zinc-blende GaP (F-43m), S on P's site next to S on P's site, charge +1, spin 1/2, about C2v symmetry, nucleus: P with 4 Ga at 2.35 to 2.39 Å, 2.39 Å from the atom with the most spin, mean of 2 alike | hybrid DFT (HSE06) (remark: this charge is never the stable one; the isotropic part lacks core polarization) | principal ³¹P hyperfine value (smallest in size) 118 MHz | principal ³¹P hyperfine value (middle in size) 120 MHz | principal ³¹P hyperfine value (largest in size) 173 MHz